BaLaAgS3 [P21/m] / HSE / enthalpy of formation: -1.85 eV per atom
Al1 Au2 La1 Zn1 [I-4m2, tetragonal] / GGA-PBEsol / enthalpy of formation: -0.64 eV per atom
Cd2 S1 Se1 [Pmmn, orthorhombic] / SevenNet-l3i5 (machine-learned potential) / enthalpy of formation: -0.49 eV per atom
Ba2 S3 Se3 Y4 [C2/m, monoclinic] / GGA-PBEsol / enthalpy of formation: -2.02 eV per atom
Ge4 Ni2 Pt1 [R-3m, rhombohedral] / r²SCAN / enthalpy of formation: -0.28 eV per atom
C6 Ta5 W1 [C2/m, monoclinic] / r²SCAN / enthalpy of formation: -0.58 eV per atom
Sn2 Sr1 Zn2 [P2_1/m, monoclinic] / GGA-PBEsol / enthalpy of formation: -0.39 eV per atom
Hf2Ni2GaBi [I-42d] / GGA-PBEsol / enthalpy of formation: -0.52 eV per atom
TiMnSb [Pnma] / r²SCAN+rVV10 (remark: doubtful) / enthalpy of formation: -0.43 eV per atom
Ba1 Cl1 N3 [P2_1/m, monoclinic] / MACE-MPA-0 (machine-learned potential) / enthalpy of formation: -1.02 eV per atom
S8 Sn3 Ta1 [C2/m, monoclinic], ultrathin sheet, 1 ML / HSE06+D3(BJ) (remark: doubtful: it includes the strain energy of another functional's geometry) / enthalpy of formation: -0.61 eV per atom
In2 Sb1 Ti5 [I4/mmm, tetragonal] / r²SCAN / enthalpy of formation: -0.36 eV per atom